Calculated properties

Crystal & Symmetry & System & Functional & Remark & Result \\
\hline
bond scission of adsorbed SiFCH3 that gives CH3* and SiF* on Si-terminated WSi2(112) with the tetragonal crystal structure & - & - & harmonic transition-state theory on RPBE//rev-vdW-DF2 & - & log10 of the forward rate constant in s⁻¹ (200 °C) -0.8; log10 of the forward rate constant in s⁻¹ (300 °C) 1.5; log10 of the forward rate constant in s⁻¹ (400 °C) 3.2 \\
β-Si3N4(0001) with 6.0 OH and 6.0 NH per nm² & - & methoxo(methyl)bis(methylcyclopentadienyl)hafnium adsorbed, 1.50 nm² cell & r²SCAN+rVV10 & the slab has a lower form & change in the cell's dipole moment on adsorption (positive if its positive end points outward) 0.56 e Å; zero-point correction to the adsorption energy 0.04 eV; harmonic entropy of adsorption (250 °C, 1 bar) -226 J/(mol K) \\
molecular O2 trapped interstitially in an amorphous In/Ga/Zn oxide, In:Ga:Zn = 5:1:3 & - & averaged over sites bordering voids & r2SCAN & a learned potential made the glass; not checked against measurements, and a related check on crystals missed; the sites that gave a value needn't be typical & transition level below conduction band (0/-2) 0.10 eV \\
single gas-phase pair of neutral Cr and La atoms & - & lowest state found, impact parameter b = 0, vs. Ecm & scalar-relativistic PBE0 & not checked against measurements & distance of closest approach (at 1000 eV) 0.615 Å; distance of closest approach (at 3000 eV) 0.4418 Å \\
single gas-phase pair of neutral Nb and Au atoms & - & CM-frame energies, classical scattering off the repulsive wall of the lowest electronic state found & scalar-relativistic ωB97M-V & not checked against measurements & momentum-transfer cross section (at 100 eV) 5.15 Å²; momentum-transfer cross section (at 300 eV) 3.40 Å²; momentum-transfer cross section (at 1000 eV) 2.01 Å²; momentum-transfer cross section (at 3000 eV) 1.12 Å² \\
adsorbate-free Ru (0001) facet & - & surface Ru atom (bonded to 9 Ru, and to C and O of the adsorbate; 0.1 Å above the adsorbate-free surface's top heavy atom) beside intact adsorbed butanal, adsorption density 0.99 nm⁻² & RPBE ΔSCF on r²SCAN+rVV10 geometries & its lab check passed, but had no case like this & core-level Ru 3d5/2 binding energy (from the Fermi level, calibrated to one measured line) 279.79 eV; core-level Ru 3d5/2 binding-energy shift (relative to the substrate's own line) -0.21 eV \\
gas-phase reaction TaCl5 → TaCl4 + Cl & - & - & a collision-limit estimate on ωB97M-V//PBE0-D3(BJ) & not checked against measurements & log10 of an upper bound on the high-pressure rate constant in s⁻¹ (200 °C) -20.1; log10 of an upper bound on the high-pressure rate constant in s⁻¹ (300 °C) -13.5; log10 of an upper bound on the high-pressure rate constant in s⁻¹ (400 °C) -9.0 \\
amorphous InZnO_x (In/Zn = 2/1) & - & H atom (neighbours In at 1.81 Å (which has 4 O), In at 2.02 Å (3 O); nearest O at 2.45 and 2.69 Å) at an O vacancy holding one H (charge 0; as H on metal; the missing O was bonded to 3 In; nearest metals In at 1.7 Å, Zn at 2.4 Å, In at 2.5 Å, Zn at 2.5 Å and Zn at 3.2 Å) & LAK on r²SCAN geometries & a learned potential made the glass; the structure isn't a minimum in HSE06; it may ionize in a larger cell; this form is never the stable one in HSE06 & net s spin on the atom (in its PAW sphere) 0.044 electrons \\
the reaction CCHCHCHCCHCH2CO* → CH2CHCCHCHCHC* + CO* on Rh(111) & - & - & optB88-vdW//rev-vdW-DF2 & not checked against measurements & reaction energy (each species adsorbed separately) -0.87 eV \\
low-density a-InGaZnO4 (ρ = 5.24 g/cm³) & - & random O atom, pristine & r²SCAN with half a core hole & such values missed their lab check; a learned potential made the glass & onset of the O K-edge absorption (where the cross-section reaches 0.25 Mb, with 1 eV broadening, calibrated to ZnO's measured peak, mean over the 3 sites where it's bonded to 1 In and 2 Ga) 532.35 eV; onset of the O K-edge absorption (where the cross-section reaches 0.25 Mb, with 1 eV broadening, calibrated to ZnO's measured peak, mean over the 8 sites where it's bonded to 1 In, 1 Ga and 1 Zn) 531.92 eV; centroid of the O K-edge absorption (over 528 to 548 eV, with 1 eV broadening, calibrated to ZnO's measured peak, mean over 32 sites) 538.84 eV; centroid of the O K-edge absorption (over 528 to 548 eV, with 1 eV broadening, calibrated to ZnO's measured peak, lowest of 32 sites) 538.28 eV; centroid of the O K-edge absorption (over 528 to 548 eV, with 1 eV broadening, calibrated to ZnO's measured peak, highest of 32 sites) 539.66 eV; scatter (1σ) of the centroid of the O K-edge absorption (over 32 sites) 0.31 eV \\
monolayer Ga2S3 in the α-In2Se3 structure & - & under -2% biaxial strain, relaxed from a polar initial structure, fourfold-coordinated metal at the bottom and sixfold-coordinated metal on top & HSE06 on r²SCAN+rVV10 geometries & not checked against measurements & valence band maximum relative to the vacuum above (at 0.27 of the way from Γ to M) -7.359 eV; conduction band minimum relative to the vacuum above (at M) -4.695 eV \\
the aqueous equilibrium [Hf(OH)4(H2O)2] + C4H6O6 ⇌ [Hf(C4H3O6)(OH)(H2O)3] + 2 H2O & - & ligand, in any protonation state: L-tartrate & PBE0-D3(BJ)/SMD//B3LYP-D4 with no outer waters & not checked against measurements, and ωB97M-V/SMD's mean absolute error on binding constants is 8.1 log units & log10 of the equilibrium constant at 25 °C 9.7 \\
gaseous GaMe2(CH2Ph) & - & name: (benzyl)dimethylgallium & ωB97X-D3(BJ) & - & zero-point energy 5.192 eV \\
intermetallic Al2Lu & Fd-3m, cubic & 0.2 at.% Al-rich & RPBE + dilute-defect thermodynamics & the same calculation in r2SCAN missed its lab check on diffusion in compounds; a lower path may exist & effective activation energy at 300 °C of diffusion by the Lu interstitial, formation plus migration 7.07 eV \\
[Fe(H2PO2)(H2O)5]²⁺ complex in water & - & octahedral, sextet, ligand bound by 1 O; ligand, in any protonation state: hypophosphite & ωB97M-V/SMD//B3LYP-D4 with 12 explicit outer waters & - & total intrinsic atomic orbital charge on the outer waters 0.61 e \\
amorphous InGaZnO_x (In/Ga/Zn molar ratio 2/1/3) & - & Zn atom (neighbours O at 1.92, 2.01 and 2.13 Å; H at 1.59 Å; nearest metal Zn at 2.86 Å; 1.59 Å from the defect) at interstitial H (charge -1; as H on metal; nearest metals Zn at 1.6 Å, Zn at 1.7 Å, In at 2.9 Å, In at 3.1 Å and Zn at 3.3 Å) & HSE06 ΔSCF on r²SCAN geometries & not checked against measurements; a learned potential made the glass; usually not the lowest form at this charge; without the cell's charged background, about 0.2 eV higher per unit of positive charge & core-level Zn 2p binding-energy shift (relative to its element's mean in the defect-free film) 0.42 eV \\